DFT-r2SCAN predicts that a neutral O vacancy (site 1 of 5) in Zr2O [P312] (36-atom cell, Zr-rich) has a defect formation energy of -0.36 eV.
DFT-PBEsol gives a neutral Si vacancy in CaLa2Si2 [P4/mbm] (30-atom cell, from the pure elements) a defect formation energy of 2.36 eV.